First-principles data

[DFT-HSE06] Ga7Fe8NiTe8O48 (C2): D_calc = 6.12 g/cm^3, E_hull (compound itself excluded from the hull) = 80 meV per atom
[r2SCAN+rVV10] barium strontium oxide BaSrO2 (R-3m): D_calc = 5.64 g/cm^3, E_hull (compound itself excluded from the hull) = 22 meV per atom, cohesive energy of the solid = 5.38 eV per atom